DFT results

[HSE06] Sr3VPO8 in R3m (remark: doubtful: it includes the strain energy of another functional's geometry): formation energy referenced to the R-3m phases of Sr3V2O8 and Sr3P2O8 = 9.638 meV atom⁻¹